- TiW$_{4}$CN$_{4}$ [Amm2, #38], neutral V$_\text{C}$, 50-atom cell, from the pure elements: r²SCAN formation enthalpy 2.62 eV
- Cr$_{6}$InSi [Pm$\bar{3}$, #200], neutral Si$_\text{In}$, 32-atom cell, from the pure elements: DFT-LDA (remark: doubtful: it includes the strain energy of another functional's geometry) formation enthalpy -2.22 eV
- ordered SnS$_{1.5}$Te$_{0.5}$ [P1, #1], neutral O$_\text{i}$, 24-atom cell, from the pure elements: rVV10 formation enthalpy -1.39 eV
- Fr$_{2}$AgF$_{6}$ [Fm$\bar{3}$m, #225], neutral V$_\text{Fr}$, 36-atom cell, from the pure elements: r²SCAN formation enthalpy 5.84 eV